crystal & symmetry & case & method & remark & result \\
\hline
hafnium(IV) sulfide (HfS₂) & R-3m & neutral vacancy on the sulfur sublattice, S-rich & r²SCAN+rVV10 & - & unrelaxed formation energy 4.62 eV; change of net moment 0.0 μB \\
ordered Mg₀.₅Cd₀.₅Te & Pmc2₁ & vacancy on the magnesium sublattice, in the growth regime where the defect forms most readily & r²SCAN+rVV10 with HSE06 band edges & further charges may be stable & formation energy with Fermi level at valence band top (charge +4) 2.17 eV; formation energy with Fermi level at valence band top (charge +3) 1.58 eV; formation energy with Fermi level at valence band top (charge +2) 1.44 eV; formation energy with Fermi level at valence band top (charge 0) 2.15 eV; formation energy with Fermi level at valence band top (charge -1) 2.57 eV; formation energy with Fermi level at valence band top (charge -2) 3.71 eV \\
chalcopyrite ZnSiAs2 & I-42d & As on Si's site & r²SCAN with HSE06 band edges & - & emission width at 300 K (hole capture at charge 0) 0.21 eV \\
RbTiO(PO4) & Pna21 & Rb vacancy, site 4a at 0.11 0.19 0 & hybrid DFT (HSE06) & - & transition level above valence band (+1/-1) 1.26 eV; transition level below conduction band (+1/-1) 3.53 eV \\
2H-molybdenum(IV) telluride & P6₃/mmc & promethium dopant on a molybdenum site & r²SCAN+rVV10 with HSE06 band edges & further charges may be stable & zero phonon line (electron capture at charge 0) 0.74 eV; relaxation energy (electron capture at charge 0) 0.08 eV; emission peak if radiative (electron capture at charge 0) 0.66 eV; emission width at 300 K (electron capture at charge 0) 0.15 eV \\
(0 1 0)-oriented orthorhombic diruthenium trisilicide surface & - & Ru termination above 2 Si and Ru & DFT (r2SCAN) & - & calculated gap at face 0.00 eV \\
(0 0 1)-oriented CoNiAl₂ surface & P4/mmm & Ni termination above Al & DFT (r2SCAN) & - & work function 4.28 eV \\
(1 0 1)-oriented SrHg₂ surface & Imma & 2 Hg termination above Sr & DFT (r2SCAN) & - & outer atoms move out from slab middle (Hg) 0.01 Å \\